First-principles data

At the r2SCAN level, AgRh₃Hf₈ (P4/mmm) shows a Re(ε) at 633 nm of 5.1 and an imaginary part of the dielectric function at 633 nm of 20. According to r2SCAN, SnAl₂InS₆ (C2/c) has an electric field gradient Vzz at In of -8.88 ×10²¹ V/m², an In-site field-gradient asymmetry parameter of 0.28, an In quadrupolar coupling constant CQ (absolute value) of 166 MHz, a highest NQR transition frequency for In of 27.4 MHz, an electric field gradient Vzz at Al of -0.54 ×10²¹ V/m² and an Al-site field-gradient asymmetry parameter of 0.91.